DFT results

* TiCoPt in P4/nmm: r2SCAN bulk modulus 180 GPa
* Na2ZrGe2O7 in P-1: r2SCAN magnetic moment 0.00 μ_B/atom